Formula & Space group & System & Method & Remark & Result \\
\hline
gaseous Cu(OEt) & - & name: ethoxocopper & B2GP-PLYP-D3(BJ)//ωB97X-D3(BJ) & not checked against measurements & vertical ionization energy 8.53 eV; adiabatic ionization energy 8.33 eV; vertical electron affinity 0.95 eV; adiabatic electron affinity 1.03 eV; anion vertical detachment energy 1.15 eV \\
gas-phase dissociation SiH3(tBu) → SiH3 + tBu & - & - & CCSD(T)//ωB97X-D3(BJ) & not checked against measurements & bond dissociation energy at 0 K 3.38 eV \\
an O vacancy holding two H in amorphous InGaZnO4 of low density (4.75 g/cm³) & - & mean over sites & HSE06 (relaxed in HSE06) & a learned potential made the glass; not checked against measurements; a larger cell would probably lower r2SCAN's barrier at some sites & lowest single-hop barrier (charge 0, from two H on metals to H2) 1.32 eV; lowest single-hop barrier (charge 0, from two H on metals to one H on metal and a hydroxyl) 1.39 eV \\
bare W(110) & - & N atom (in C8H24N4Ta; bonded to 2 C and Ta) of reacted Ta(NMe2)5 (split into C8H24N4Ta (on W) and C2H6N (on W)), coverage 0.88 per nm² & r2SCAN ΔSCF on r2SCAN+rVV10 geometries & not checked against measurements; other products may be lower & initial-state part of the N 1s shift (relative to N bonded to 2 C and Ta in gaseous Ta(NMe2)5, the mean over its unlike such atoms, after adding the adsorbate-free surface's work function) 1.73 eV \\
gas-phase electron–OsO$_{3}$F$_{2}$ collision process yielding the OsO$_{3}$F⁺ fragment ion, a neutral F atom and 2 free electrons & - & - & r2SCAN-D4//ωB97X-D3(BJ) & not checked against measurements & thermochemical threshold energy at 0 K 12.70 eV \\
freestanding (110)-oriented rutile TiO$_{2}$ (P42/mnm) film 4 cation layers thick & - & 2×1 slab model with a 38 Å² cross section, 1 NH$_{3}$ added to each of its two faces & r2SCAN on r2SCAN+rVV10 geometries & not checked against measurements; these methods wrongly put other TiO2 phases below rutile & energy relative to the bulk rutile (P42/mnm) phase and free NH3 at 0 K 48.1 meV per cation \\
zinc-blende gallium phosphide & F$\bar{4}$3m & Al on the Ga site, atoms exchanged with reservoirs of the pure elements & r2SCAN with HSE06 band edges & not checked against measurements & formation energy with Fermi level in mid gap -0.42 eV; most stable charge with Fermi level in mid gap 0.00 e \\
gaseous Hf(MeCp)(NMe2) & - & name: (dimethylamido)(methylcyclopentadienyl)hafnium & ωB97M-V//ωB97X-D3(BJ) & not checked against measurements; a ground state's spin is unsure; spin-contaminated & vertical ionization energy 6.04 eV; adiabatic ionization energy (the cation is rearranged) 5.46 eV; vertical electron affinity 0.20 eV; adiabatic electron affinity 0.26 eV \\
aqueous reaction of the HF$_{2}$⁻ ion with Zr(OH)$_{3}$-NHZr(OH)$_{3}$ (a model cluster for the oxidised surface of zirconium nitride) that breaks the Zr–N bond & - & 3 additional explicit water molecules, 1 M etchant, pathway in which the metal first binds the incoming group & PBE0-D3(BJ)/SMD//B3LYP-D4 & this method missed its lab check; no saddle was found, so a constrained structure stands in for it; includes the metal's uptake of water; the metal may hold too few waters; forms with a further bridge, which can be much lower, were left out & Gibbs energy of the third transition state relative to the separated reactants (Zr-N breaks, 25 °C) -122.4 kJ/mol \\
amorphous SiO$_{2}$ with 4.1 OH/nm² & - & reaction O-H* + TiCl4 → O-TiCl3* + HCl at a full inhibitor layer of bis(dimethylamino)dimethylsilane (bound by SiMe2(NMe2)2 + H* → SiC4H12N* + C2H7N; 2.1 per nm²), less one molecule per cell,, cell footprint 1.45 nm² & r2SCAN+rVV10 & an unconfirmed saddle; one patch of a glass that a learned potential made; the reference layer relaxed to a lower form; the slab has a lower form & reacting H-Cl distance at the transition state 1.59 Å; reacting Ti-O distance at the transition state 1.98 Å; reacting O-H distance at the transition state 1.16 Å; reacting Ti-Cl distance at the transition state 3.41 Å \\
diamond cubic Si & Fd-3m & N on Si's site, charge 0, spin 1/2, about C3v symmetry, nucleus: N with 3 Si at 1.84 Å, part of the defect, 3.14 Å from the atom with the most spin & DFT-HSE06 & - & isotropic ¹⁴N hyperfine coupling a 34.5 MHz; axial ¹⁴N hyperfine coupling b (A∥ = a + 2b) 2.18 MHz; quadrupole coupling eQVzz/h of ¹⁴N -3.10 MHz; field-gradient asymmetry η 0.00; net spin on the atom (in its Voronoi cell) 0.072 electrons; net s spin on the atom (in its PAW sphere) 0.011 electrons \\
cleavage of the Si–Si bond in the Si cluster model SiH$_{2}$(OH)-SiH$_{3}$ by aqueous HF$_{2}$⁻ & - & associative alternative to the lowest reaction path identified, at 1 M etchant with 3 more explicit waters & r2SCAN-D4/SMD//B3LYP-D4 & this method missed its lab check & Gibbs energy barrier at 25 °C (largest rise from the reactants or any minimum reached first) 59.7 kJ/mol \\